Computed values

FeCuAl (space group P4/nmm, tetragonal) / HSE / magnetic moment per atom 0.9 μB/atom
WNb₂C₃ (space group Amm2, orthorhombic), in the unit cell of WMo₂C₃ / HSE / computed band gap Eg 0.0 eV
CaPdRuGe2 (space group I-4m2) / r²SCAN (remark: without LO-TO splitting) / highest Γ-point phonon frequency 257 cm⁻¹
CoPt8 (space group I4/mmm), -0.75% biaxial strain in the (001) plane / SevenNet-0 (machine-learned potential) / minimum optical phonon frequency ω_min at the Γ point (imaginary modes negative) 47.40 cm⁻¹
ordered Zn₀.₅Cd₀.₅O₂ (space group P2₁/c, monoclinic) / optPBE-vdW / heat of formation -0.8 eV atom⁻¹
Ga4AlP3As2 (space group R3m) / AM05 / electron band mass 0.13 m0
ordered Mg₀.₂Hg₀.₄Zn₀.₄Se (space group I4̄m2, tetragonal) / HSEsol / volume 25 A^3/atom
ordered GaP₀.₅As₀.₅ (space group P3m1, trigonal) / WC / volume 22 A^3/atom
Mg3ZnSe3Te (space group Pm), on the lattice of Cd3ZnSe3Te / evGW0@r2SCAN / computed lowest direct bandgap 3.303 eV
TiNbO₄ (space group I4̄m2, tetragonal), +2% [001] uniaxial strain, lateral dimensions fixed / r²SCAN / minimum optical phonon frequency ω_min at the Γ point (imaginary modes negative) 59.28 cm⁻¹
Lu₂ScCo₃C₆ (space group C2, monoclinic) / r²SCAN / heat of formation -0.4 eV atom⁻¹
hexagonal Mn₃Sn (space group P6₃/mmc, hexagonal) / v2-sregTM / magnetic moment per atom 2.6 μB/atom